Simulation summary

LC-ωPBE-D3(BJ)/SMD//B3LYP-D4 run on Ge-O bond cleavage of Ge(OH)₃-OH by aqueous OH⁻, 3 additional explicit water molecules, 1 M etchant, associative mechanism (remark: this method missed its lab check) finished: G(reactant complex) − G(separated reactants) at 25 °C = 2.4 kJ/mol, Gibbs free energy of the first transition state (Ge-O bond formation and H transfer) relative to the separated reactants at 25 °C = 34.0 kJ/mol, G_rel of the intermediate (adduct, 25 °C, separated reactants as reference) = -5.1 kJ/mol, ΔG(TS2, Ge–O cleavage + 2 H transfers) vs. separated reactants at 25 °C = 35.2 kJ/mol, relative free energy of the product complex (PC) at 25 °C, with the sum of the isolated reactants set to zero = 3.1 kJ/mol
r2SCAN-D4/SMD//B3LYP-D4 run on the aqueous cleavage of the Si-N bond of Si(OSiH3)2(NH2)-NHSiH3 (a cluster model of silicon oxynitride) by H2PO4⁻, 3 further explicit waters, etchant at 1 mol/L, associative path (remark: this method missed its lab check) finished: G(reactant complex) − G(separated reactants) at 25 °C = 10.0 kJ/mol, Gibbs free energy of the first intermediate (adduct) relative to the separated reactants at 25 °C = -20.5 kJ/mol, relative free energy of the second transition structure (H transfer) at 25 °C, with the sum of the isolated reactants set to zero = 7.4 kJ/mol, ΔG(IM2) relative to isolated reactants (adduct, T = 25 °C) = 1.0 kJ/mol, G_rel of the 3rd TS (Si-N bond-breaking step, T = 25 °C, zero at isolated reactants) = 20.6 kJ/mol, relative free energy of the product complex (PC) at 25 °C, with the sum of the isolated reactants set to zero = -59.0 kJ/mol
LC-ωPBE-D3(BJ)/SMD//B3LYP-D4 run on Si–Ge bond cleavage in SiH₂(GeH₃)-GeH₃ (a cluster model of SiGe) by HF together with H₃O⁺ in aqueous solution, extra explicit H2O: 3, etchant: 1 mol/L, preassociated, mechanism: associative (remark: this method missed its lab check) finished: G(reactant complex) − G(separated reactants) at 25 °C = 25.4 kJ/mol, Gibbs free energy of the first intermediate (adduct) relative to the separated reactants at 25 °C = 119.4 kJ/mol, G_rel of intermediate 2 after bond scission and attachment of a new group to the center (25 °C, reference: separated reactants) = 153.3 kJ/mol, relative free energy of the product complex (PC) at 25 °C, with the sum of the isolated reactants set to zero = -29.4 kJ/mol
r2SCAN-D4/SMD//B3LYP-D4 run on aqueous F⁻ etching step breaking the Si-O bond of Si(C₂H₅)(CH₃)₂-OSiH₃ (silylated oxide or low-k film cluster model), 3 additional explicit water molecules, 1 M etchant, associative mechanism (remark: this method missed its lab check) finished: G(reactant complex) − G(separated reactants) at 25 °C = 34.8 kJ/mol, Gibbs free energy change at 25 °C from the separated reactants to transition state 1 (Si-F bond-forming step) = 91.1 kJ/mol, G_rel of the intermediate (adduct, 25 °C, separated reactants as reference) = 79.2 kJ/mol, ΔG of TS2 vs. separated reactants (Si–O cleavage, 25 °C) = 82.4 kJ/mol, relative free energy of the product complex (PC) at 25 °C, with the sum of the isolated reactants set to zero = 46.6 kJ/mol
LC-ωPBE-D3(BJ)/SMD//B3LYP-D4 run on the aqueous cleavage of the Si-O bond of Si(NH2)(OH)2-OSiH3 (a cluster model of silicon oxynitride) by H2F3⁻, 3 further explicit waters, etchant at 1 mol/L, associative path (remark: this method missed its lab check) finished: G(reactant complex) − G(separated reactants) at 25 °C = 3.8 kJ/mol, Gibbs free energy change at 25 °C from the separated reactants to transition state 1 (Si-F bond-forming step) = 29.9 kJ/mol, Gibbs free energy of the first intermediate (adduct) relative to the separated reactants at 25 °C = -36.6 kJ/mol, Gibbs free energy of TS2 (Si–F bond formation with H transfer) relative to the separated reactants at 25 °C = 7.1 kJ/mol, ΔG(IM2) relative to isolated reactants (adduct, T = 25 °C) = -21.1 kJ/mol, ΔG(TS3, H transfer) vs. separated reactants at 25 °C = -14.0 kJ/mol
ωB97M-V/C-PCM//B3LYP-D4 run on splitting of the Si–Si bond of the Si model cluster Si(OH)₃-Si(OH)₃ on reaction with the OH⁻ anion under aqueous conditions, 3 additional explicit water molecules, 1 M etchant, associative mechanism (remark: this method missed its lab check) finished: G(reactant complex) − G(separated reactants) at 25 °C = -25.3 kJ/mol, Gibbs free energy change at 25 °C from the separated reactants to transition state 1 (Si-O bond-forming step) = 9.8 kJ/mol, Gibbs free energy of the first intermediate (adduct) relative to the separated reactants at 25 °C = -4.7 kJ/mol, G_rel of the second TS (Si–Si bond rupture, 25 °C, zero at the isolated reactants) = 20.2 kJ/mol, G_rel of intermediate 2 after bond scission and attachment of a new group to the center (25 °C, reference: separated reactants) = -29.2 kJ/mol, G(TS3, 2 H transfers) − ΣG(isolated reactants) at 25 °C = -13.5 kJ/mol
PBE0-D3(BJ)/SMD//B3LYP-D4 run on solution-phase oxidation by HO₂⁻ of the Si–Si linkage in Si(SiH₃)F₂–SiH₃ (a cluster mimicking silicon, with water as solvent), multistep oxidation in 1 M etchant with 2 extra explicit solvent waters (remark: this method missed its lab check) finished: G(reactant complex) − G(separated reactants) at 25 °C = 27.2 kJ/mol, G_rel of the intermediate (adduct, 25 °C, separated reactants as reference) = -36.4 kJ/mol, second transition-state free energy at 25 °C for silicon–oxygen bond formation with hydrogen transfer and cleavage of the Si–Si and O–O bonds, referenced to infinitely separated reactants = -23.1 kJ/mol, relative free energy of the product complex (PC) at 25 °C, with the sum of the isolated reactants set to zero = -561.6 kJ/mol
ωB97M-V/C-PCM//B3LYP-D4 run on Si-H bond oxidation by H₂O₂ in aqueous solution (Si cluster model SiH(SiH₃)₂-H), cluster-continuum, 1 added explicit waters, etchant at 1 M, stepwise oxidative path (remark: this method missed its lab check) finished: G(reactant complex) − G(separated reactants) at 25 °C = 35.7 kJ/mol, Gibbs free energy change at 25 °C from the separated reactants to transition state 1 (Si-O bond-forming step) = 151.6 kJ/mol, G_rel of the intermediate (adduct, 25 °C, separated reactants as reference) = 146.6 kJ/mol, TS2 free energy at 25 °C referenced to infinitely separated reactants (H-O bond making, Si-H and O-O bond breaking) = 159.5 kJ/mol, relative free energy of the product complex (PC) at 25 °C, with the sum of the isolated reactants set to zero = -382.3 kJ/mol
ωB97M-V/SMD//B3LYP-D4 run on wet-etch step in which HF in water breaks the Si-Ge bond of the SiGe cluster model SiH₂(GeH₃)-GeH₃, 4 additional explicit water molecules, 1 M etchant, associative mechanism (remark: this method missed its lab check) finished: G(reactant complex) − G(separated reactants) at 25 °C = 27.4 kJ/mol, relative Gibbs free energy of TS1 (Si-F bond forming and 2 H transfers, 25 °C, separated reactants set to zero) = 72.3 kJ/mol, Gibbs free energy of the first intermediate (adduct) relative to the separated reactants at 25 °C = 66.7 kJ/mol, relative free energy of the product complex (PC) at 25 °C, with the sum of the isolated reactants set to zero = -41.1 kJ/mol
DLPNO-CCSD(T)/CBS//B3LYP-D4 plus ωB97M-V/SMD solvation run on the aqueous cleavage of the Ge-H bond of GeH3-H by acid hydrolysis with H3O⁺, 3 further explicit waters, etchant at 1 mol/L, direct path with no adduct (remark: this method missed its lab check) finished: G(reactant complex) − G(separated reactants) at 25 °C = 33.0 kJ/mol, Gibbs energy of activation Δ‡G from separated reactants (germanium–oxygen bond formation, germanium–hydrogen bond cleavage and 2 hydrogen transfers, T = 25 °C) = 154.8 kJ/mol, relative free energy of the product complex (PC) at 25 °C, with the sum of the isolated reactants set to zero = 26.0 kJ/mol
ωB97M-V/SMD//B3LYP-D4 run on Si–N bond cleavage in SiF₃-NHSiH₃ (silicon nitride cluster model) via acid hydrolysis with aqueous H₃O⁺, 4 additional explicit water molecules, 1 M etchant, associative mechanism (remark: this method missed its lab check; probably too high, as the hydronium must stay beside the bond) finished: G(reactant complex) − G(separated reactants) at 25 °C = 27.4 kJ/mol, Gibbs free energy change at 25 °C from the separated reactants to transition state 1 (Si-O bond-forming step) = 38.3 kJ/mol, Gibbs free energy of the first intermediate (adduct) relative to the separated reactants at 25 °C = 36.4 kJ/mol, ΔG‡ of TS2 (2 H transfers) measured from the separated reactants at 25 °C = 37.4 kJ/mol, ΔG(IM2) relative to isolated reactants (adduct, T = 25 °C) = -3.2 kJ/mol, relative free energy of the product complex (PC) at 25 °C, with the sum of the isolated reactants set to zero = -39.3 kJ/mol
ωB97M-V/SMD//B3LYP-D4 run on HF/H₃PO₄ cleavage of the Si-O bond in Si(OH)₂F-OH in water, extra explicit H2O: 3, etchant: 1 mol/L, preassociated, mechanism: associative (remark: this method missed its lab check) finished: G(reactant complex) − G(separated reactants) at 25 °C = 24.9 kJ/mol, Gibbs free energy of the first transition state (Si-F bond formation and H transfer) relative to the separated reactants at 25 °C = 43.9 kJ/mol, Gibbs free energy of the first intermediate (adduct) relative to the separated reactants at 25 °C = 13.1 kJ/mol, ΔG(IM2) relative to isolated reactants (adduct, T = 25 °C) = 25.8 kJ/mol, G(INT3, adduct) − G(separated reactants) at 25 °C = 13.9 kJ/mol, G_rel of the 3rd TS (Si-O bond-breaking step, T = 25 °C, zero at isolated reactants) = 24.4 kJ/mol
ωB97M-V/C-PCM//B3LYP-D4 run on joint attack of HF and H₃O⁺ in water cleaving the Si-O bond in Si(CH₂Cl)(CH₃)₂-OSiH₃, a cluster representing a silylated oxide or low-k film, explicit solvation by 3 extra waters, 1 molar etchant in preassociated form, direct channel, not via an adduct (remark: this method missed its lab check) finished: G(reactant complex) − G(separated reactants) at 25 °C = 33.3 kJ/mol, G_rel of the TS (Si–F formation + Si–O scission + 3 H transfers, 25 °C, zero at isolated reactants) = 91.0 kJ/mol, relative free energy of the product complex (PC) at 25 °C, with the sum of the isolated reactants set to zero = 16.8 kJ/mol
ωB97M-V/C-PCM//B3LYP-D4 run on the aqueous cleavage of the Si-Ge bond of Si(OH)2-Ge on an edge of a ten-atom cage cut from silicon and capped with H, as on a (100) face, with Si elsewhere (a cluster model of SiGe) by OH⁻, 3 further explicit waters, etchant at 1 mol/L, associative path (remark: this method missed its lab check) finished: G(reactant complex) − G(separated reactants) at 25 °C = -27.6 kJ/mol, Gibbs free energy change at 25 °C from the separated reactants to transition state 1 (Si-O bond-forming step) = 26.0 kJ/mol, Gibbs free energy of the first intermediate (adduct) relative to the separated reactants at 25 °C = -16.1 kJ/mol, G_rel of intermediate 2 after bond scission and attachment of a new group to the center (25 °C, reference: separated reactants) = -63.5 kJ/mol, ΔG(TS3, H transfer) vs. separated reactants at 25 °C = -34.5 kJ/mol, relative free energy of the product complex (PC) at 25 °C, with the sum of the isolated reactants set to zero = -90.4 kJ/mol
r2SCAN-D4/SMD//B3LYP-D4 run on aqueous oxidation of the Si-Si bond of SiF3-SiH2PH2 (a cluster model of phosphorus-doped silicon) by HO2⁻, multistep oxidation in 1 M etchant with 3 extra explicit solvent waters (remark: this method missed its lab check) finished: G(reactant complex) − G(separated reactants) at 25 °C = 16.5 kJ/mol, G_rel of the intermediate (adduct, 25 °C, separated reactants as reference) = -61.4 kJ/mol, Gibbs energy of the second transition state relative to the separated reactants (2 Si-O bonds form, Si-Si breaks, O-O breaks and H transfer, 25 °C) = -63.0 kJ/mol, relative free energy of the product complex (PC) at 25 °C, with the sum of the isolated reactants set to zero = -596.4 kJ/mol
ωB97M-V/C-PCM//B3LYP-D4 run on wet-etch step in which HF in water breaks the Si-N bond of the SiCN cluster model SiF₃-NHSi(CH₃)₃, 3 additional explicit water molecules, 1 M etchant, associative mechanism (remark: this method missed its lab check) finished: G(reactant complex) − G(separated reactants) at 25 °C = 34.6 kJ/mol, relative Gibbs free energy of TS1 (Si-F bond forming and 2 H transfers, 25 °C, separated reactants set to zero) = 41.3 kJ/mol, Gibbs free energy of the first intermediate (adduct) relative to the separated reactants at 25 °C = 25.1 kJ/mol, ΔG(IM2) relative to isolated reactants (adduct, T = 25 °C) = -21.3 kJ/mol, Gibbs free energy of TS3 (Si-O bond formation) relative to the separated reactants at 25 °C = -9.4 kJ/mol, G(INT3, adduct) − G(separated reactants) at 25 °C = -46.8 kJ/mol
ωB97M-V/SMD//B3LYP-D4 run on wet-etch step in which HCl in water breaks the Ga-N bond of the GaN cluster model GaF₂(H₂O)-NHGa(OH)₂(H₂O), 3 more waters included explicitly, 1 mol dm⁻³ etchant with its components already associated, metal first takes up the new ligand (remark: this method missed its lab check; includes the metal's uptake of water; the metal may hold too few waters; forms with a further bridge, which can be much lower, were left out) finished: G(reactant complex) − G(separated reactants) at 25 °C = -45.5 kJ/mol, Gibbs free energy change at 25 °C from the separated reactants to transition state 1 (Ga-Cl bond-forming step) = -21.3 kJ/mol, free energy at 25 °C of the intermediate with the bond unbroken and a new non-aqua ligand on the metal centre, relative to the isolated reactants = -45.0 kJ/mol, Gibbs free energy of TS2 (Ga–N bond cleavage with H transfer) relative to the separated reactants at 25 °C = 12.5 kJ/mol, relative free energy of the product complex (PC) at 25 °C, with the sum of the isolated reactants set to zero = -62.6 kJ/mol
ωB97M-V/SMD//B3LYP-D4 run on the aqueous cleavage of the Si-N bond of Si(SiH3)2(NH2)-NHSiH3 (a cluster model of silicon-rich nitride) by F⁻, 3 further explicit waters, etchant at 1 mol/L, associative path (remark: this method missed its lab check) finished: G(reactant complex) − G(separated reactants) at 25 °C = 27.8 kJ/mol, Gibbs free energy change at 25 °C from the separated reactants to transition state 1 (Si-F bond-forming step) = 34.7 kJ/mol, Gibbs free energy of the first intermediate (adduct) relative to the separated reactants at 25 °C = 34.2 kJ/mol, relative free energy of the second transition structure (H transfer) at 25 °C, with the sum of the isolated reactants set to zero = 72.0 kJ/mol, ΔG(IM2) relative to isolated reactants (adduct, T = 25 °C) = 71.6 kJ/mol, relative free energy of the product complex (PC) at 25 °C, with the sum of the isolated reactants set to zero = 12.4 kJ/mol
ωB97M-V/C-PCM//B3LYP-D4 run on the aqueous oxidation of the Ge-Si bond of Ge(SiH3)3-SiH3 (a cluster model of SiGe) by H2O2 with HCl, 3 further explicit waters, etchant at 1 mol/L, its parts already together, one-step oxidation (remark: this method missed its lab check) finished: G(reactant complex) − G(separated reactants) at 25 °C = 38.2 kJ/mol, Gibbs energy barrier ΔG‡ from separated reactants, new Ge-O and Si-O bonds, cleaved Ge-Si and O-O bonds and H transfer, 25 °C = 139.1 kJ/mol, relative free energy of the product complex (PC) at 25 °C, with the sum of the isolated reactants set to zero = -418.0 kJ/mol
r2SCAN-D4/SMD//B3LYP-D4 run on the aqueous cleavage of the Si-O bond of SiF3-OZr(OH)3 (a cluster model of a silicate of Zr) by HF, 3 further explicit waters, etchant at 1 mol/L, associative path (remark: this method missed its lab check; includes the metal's uptake of water; the metal may hold too few waters; forms with a further bridge, which can be much lower, were left out) finished: G(reactant complex) − G(separated reactants) at 25 °C = -47.2 kJ/mol, Gibbs free energy change at 25 °C from the separated reactants to transition state 1 (Si-F bond-forming step) = -34.5 kJ/mol, Gibbs free energy of the first intermediate (adduct) relative to the separated reactants at 25 °C = -55.2 kJ/mol, ΔG‡ of TS2 (2 H transfers) measured from the separated reactants at 25 °C = -22.1 kJ/mol, ΔG(IM2) relative to isolated reactants (adduct, T = 25 °C) = -39.6 kJ/mol, Gibbs free energy of TS3 (Si-O bond formation) relative to the separated reactants at 25 °C = -25.7 kJ/mol
r2SCAN-D4/SMD//B3LYP-D4 run on In–N bond cleavage in InCl₂(H₂O)-NHIn(OH)₂(H₂O) (a cluster model of InN) by F⁻ in aqueous solution, 3 added explicit waters, c(etchant) = 1 mol/L, via initial addition of the new group to the metal (remark: this method missed its lab check; includes the metal's uptake of water; the metal may hold too few waters; forms with a further bridge, which can be much lower, were left out) finished: G(reactant complex) − G(separated reactants) at 25 °C = -40.5 kJ/mol, Gibbs free energy change at 25 °C from the separated reactants to transition state 1 (In-F bond-forming step) = -10.4 kJ/mol, free energy at 25 °C of the intermediate with the bond unbroken and a new non-aqua ligand on the metal centre, relative to the isolated reactants = -47.8 kJ/mol, ΔG of TS2 vs. separated reactants (In–N cleavage, 25 °C) = 19.9 kJ/mol, relative free energy of the product complex (PC) at 25 °C, with the sum of the isolated reactants set to zero = -60.1 kJ/mol
LC-ωPBE-D3(BJ)/SMD//B3LYP-D4 run on the aqueous cleavage of the Si-C bond of Si(OSiH3)2(OH)-CH3 (a cluster model of a low-k organosilicate) by H3PO4, 3 further explicit waters, etchant at 1 mol/L, direct path with no adduct (remark: this method missed its lab check) finished: G(reactant complex) − G(separated reactants) at 25 °C = 26.1 kJ/mol, ΔG‡ relative to separated reactants for Si-O bond formation, Si-C bond breaking and 3 H transfers, 25 °C = 184.9 kJ/mol, relative free energy of the product complex (PC) at 25 °C, with the sum of the isolated reactants set to zero = -68.1 kJ/mol
LC-ωPBE-D3(BJ)/SMD//B3LYP-D4 run on acid hydrolysis of the Si–O bond in the SiO₂ cluster model SiF₃-OSi(OH)₃ by aqueous H₃O⁺, 2 additional explicit water molecules, 1 M etchant, associative mechanism (remark: this method missed its lab check; probably too high, as the hydronium must stay beside the bond) finished: G(reactant complex) − G(separated reactants) at 25 °C = 26.3 kJ/mol, Gibbs free energy change at 25 °C from the separated reactants to transition state 1 (Si-O bond-forming step) = 49.8 kJ/mol, Gibbs free energy of the first intermediate (adduct) relative to the separated reactants at 25 °C = 40.2 kJ/mol, ΔG of TS2 vs. separated reactants (Si–O formation, 25 °C) = 70.7 kJ/mol, ΔG(IM2) relative to isolated reactants (adduct, T = 25 °C) = 60.9 kJ/mol, G(INT3, adduct) − G(separated reactants) at 25 °C = 55.8 kJ/mol
ωB97M-V/SMD//B3LYP-D4 run on aqueous Si–N hydrolysis (cluster: SiF₃-NHBH₂, model for: SiBN, reagent: H2O, assisting species: H₃PO₄), 3 additional explicit water molecules, 1 M etchant, associative mechanism (remark: this method missed its lab check) finished: G(reactant complex) − G(separated reactants) at 25 °C = 24.4 kJ/mol, Gibbs free energy of the first intermediate (adduct) relative to the separated reactants at 25 °C = 19.2 kJ/mol, relative free energy of the second transition structure (H transfer) at 25 °C, with the sum of the isolated reactants set to zero = 22.2 kJ/mol, ΔG(IM2) relative to isolated reactants (adduct, T = 25 °C) = 14.5 kJ/mol, ΔG(TS3, H transfer) vs. separated reactants at 25 °C = 68.4 kJ/mol, G(INT3, adduct) − G(separated reactants) at 25 °C = 26.4 kJ/mol
r2SCAN-D4/SMD//B3LYP-D4 run on HF₂⁻-induced splitting of Zr(OH)₃-OZr(OH)₃ (ZrO₂ model cluster) at its Zr–O bond under aqueous conditions, no additional explicit H2O molecules, 1 mol/L etchant, path in which the incoming group first binds to the metal (remark: this method missed its lab check; includes the metal's uptake of water; the metal may hold too few waters; with so few waters the separated reactants lie too high, so the etchant seems too reactive; forms with a further bridge, which can be much lower, were left out) finished: G(reactant complex) − G(separated reactants) at 25 °C = -6.8 kJ/mol, Gibbs free energy of the first transition state (Zr-F bond formation and H transfer) relative to the separated reactants at 25 °C = -3.4 kJ/mol, Gibbs energy change at 25 °C from the separated reactants to the first intermediate (bond uncleaved, metal bearing a new group other than water) = -56.5 kJ/mol, ΔG of TS2 vs. separated reactants (Zr–F formation, 25 °C) = -39.4 kJ/mol, G(INT2) − G(separated reactants) at 25 °C (bond intact, new non-aqua ligand on the metal) = -109.6 kJ/mol, ΔG(TS3, H transfer) vs. separated reactants at 25 °C = -48.1 kJ/mol
LC-ωPBE-D3(BJ)/SMD//B3LYP-D4 run on OH⁻/N(CH₃)₄⁺ etching of the Ge-H bond of the GeH₂(GeH₃)-H cluster (model for Ge) in water, explicit solvation by 3 extra waters, 1 molar etchant in preassociated form, direct channel, not via an adduct (remark: this method missed its lab check) finished: G(reactant complex) − G(separated reactants) at 25 °C = 22.8 kJ/mol, intermediate free energy referenced to the free reactants (bond broken, entering group bonded to the centre, 25 °C) = 114.5 kJ/mol, relative free energy of the product complex (PC) at 25 °C, with the sum of the isolated reactants set to zero = 15.8 kJ/mol
LC-ωPBE-D3(BJ)/SMD//B3LYP-D4 run on the aqueous cleavage of the Si-O bond of Si(OH)3-OH by water, 1 further explicit water, in pure water, associative path (remark: this method missed its lab check) finished: G(reactant complex) − G(separated reactants) at 25 °C = 14.7 kJ/mol, Gibbs free energy change at 25 °C from the separated reactants to transition state 1 (Si-O bond-forming step) = 70.1 kJ/mol, G_rel of the intermediate (adduct, 25 °C, separated reactants as reference) = 63.8 kJ/mol, ΔG(TS2, Si–O cleavage + 2 H transfers) vs. separated reactants at 25 °C = 105.1 kJ/mol, relative free energy of the product complex (PC) at 25 °C, with the sum of the isolated reactants set to zero = 15.0 kJ/mol
ωB97M-V/C-PCM//B3LYP-D4 run on aqueous cleavage of the Al-O bond of Al(OH)2(H2O)-OSi(OH)3 (a cluster model of a silicate of Al) by two HF, 3 more waters included explicitly, 1 mol dm⁻³ etchant with its components already associated, metal first takes up the new ligand (remark: this method missed its lab check; includes the metal's uptake of water; the metal may hold too few waters; forms with a further bridge, which can be much lower, were left out) finished: G(reactant complex) − G(separated reactants) at 25 °C = -35.8 kJ/mol, Gibbs energy change at 25 °C from the separated reactants to the first intermediate (bond uncleaved, metal bearing a new group other than water) = -81.8 kJ/mol
ωB97M-V/SMD//B3LYP-D4 run on Si–Si bond rupture in aqueous medium with HF₂⁻ as the etching species (silicon represented by the cluster Si(SiH₃)F₂–SiH₃), 6 additional explicit water molecules, 1 M etchant, associative mechanism (remark: this method missed its lab check) finished: G(reactant complex) − G(separated reactants) at 25 °C = 16.8 kJ/mol, Gibbs free energy change at 25 °C from the separated reactants to transition state 1 (Si-F bond-forming step) = 26.2 kJ/mol, Gibbs free energy of the first intermediate (adduct) relative to the separated reactants at 25 °C = 2.1 kJ/mol, Gibbs free energy of TS2 (Si–F bond formation with H transfer) relative to the separated reactants at 25 °C = 33.2 kJ/mol, ΔG(IM2) relative to isolated reactants (adduct, T = 25 °C) = 8.9 kJ/mol, free-energy change for forming the third intermediate (cleaved bond, new group at the reaction centre) from the separated reactants at 25 °C = 26.2 kJ/mol
LC-ωPBE-D3(BJ)/SMD//B3LYP-D4 run on the aqueous cleavage of the Si-O bond of SiH(GeH3)2-OH (a cluster model of SiGe) by H3PO4, 3 further explicit waters, etchant at 1 mol/L, direct path with no adduct (remark: this method missed its lab check) finished: G(reactant complex) − G(separated reactants) at 25 °C = 15.7 kJ/mol, ΔG(TS) relative to separated reactants (Si–O formation, Si–O scission, H transfer, 25 °C) = 53.3 kJ/mol, relative free energy of the product complex (PC) at 25 °C, with the sum of the isolated reactants set to zero = 2.6 kJ/mol
ωB97M-V/SMD//B3LYP-D4 run on Si–N bond cleavage in Si(NH₂)(OH)₂-NH₂ (a silicon nitride cluster model) by HF₂⁻ with NH₄⁺ in aqueous solution, extra explicit H2O: 3, etchant: 1 mol/L, preassociated, mechanism: associative (remark: this method missed its lab check) finished: G(reactant complex) − G(separated reactants) at 25 °C = 3.4 kJ/mol, Gibbs free energy change at 25 °C from the separated reactants to transition state 1 (Si-F bond-forming step) = 24.6 kJ/mol, G_rel of the intermediate (adduct, 25 °C, separated reactants as reference) = -35.6 kJ/mol, ΔG of TS2 vs. separated reactants (Si–N cleavage, 25 °C) = -19.8 kJ/mol, relative free energy of the product complex (PC) at 25 °C, with the sum of the isolated reactants set to zero = -39.1 kJ/mol
r2SCAN-D4/SMD//B3LYP-D4 run on F⁻ attack, with NH₄⁺, on the Si-Si bond of SiF₂-Si in water, at an edge site of a ten-atom Si cluster capped with H that models a Si(100) surface, extra explicit H2O: 3, etchant: 1 mol/L, preassociated, mechanism: associative (remark: this method missed its lab check) finished: G(reactant complex) − G(separated reactants) at 25 °C = 15.7 kJ/mol, Gibbs free energy change at 25 °C from the separated reactants to transition state 1 (Si-F bond-forming step) = 20.4 kJ/mol, Gibbs free energy of the first intermediate (adduct) relative to the separated reactants at 25 °C = -5.3 kJ/mol, G_rel of intermediate 2 after bond scission and attachment of a new group to the center (25 °C, reference: separated reactants) = 40.0 kJ/mol, free-energy change for forming the third intermediate (cleaved bond, new group at the reaction centre) from the separated reactants at 25 °C = 30.2 kJ/mol, ΔG(TS4) vs. separated reactants (H transfer, 25 °C) = 26.5 kJ/mol